First-principles data

Crystal  Case  Method  Remark  Result
H/Si(110) surface, H-covered everywhere but the reaction site  reaction SiH2Cl* → SiH* + HCl(g) (elimination from an adsorbed fragment; the group's Cl leaves with one of its own H atoms) at two bonded surface atoms (Ge-SiH2Cl and Ge-H), 1.25 nm² surface cell  RPBE//r²SCAN+rVV10  not checked against measurements  forward activation energy 2.50 eV; Ea,rev (from adsorbed products) 0.14 eV; Ea,overall incl. desorption (largest energy increase from any state to a later one) 2.50 eV
bare W(110) slab  reaction C2H5O* → C2H4O + H* at a full inhibitor layer of ethanol (bound by EtOH → C2H5O* + ½ H2; 6.7 per nm²), 1.48 nm² supercell  rev-vdW-DF2//r²SCAN+rVV10  r2SCAN+rVV10 missed its lab check on layers' densities and losses  barrier height 0.75 eV; ΔE_rxn to the adsorbed products 0.16 eV; reaction energy ΔE, products fully separated 1.34 eV; desorption energy E_des of the gas-phase product 1.18 eV